formula, space group, case, method, remark, isotropic ¹¹⁵In hyperfine coupling a [MHz], axial ¹¹⁵In hyperfine coupling b (A∥ = a + 2b) [MHz]
bixbyite In2O3, Ia-3, "Ga on In's site next to Zn on In's site, charge 0, spin 1/2, on the In site with 6 O at a mean 2.18 Å and the In site with 6 O at a mean 2.19 Å, about C1 symmetry, nucleus: In with 6 O at 2.13 to 2.31 Å, 2.31 Å from the atom with the most spin", PBEsol on HSE06 geometries, "a lower, rearranged state exists; the isotropic part lacks core polarization", -53.9, -1.97
monoclinic zirconia, P2_1/c, "indium on the zirconium site, charge +1, spin 1, about C1 symmetry, nucleus: In with 6 O at 2.08 to 2.34 Å, part of the defect, 2.21 Å from the atom with the most spin", HSE06, "a lower, rearranged state exists; the isotropic part lacks core polarization", -102, 1.54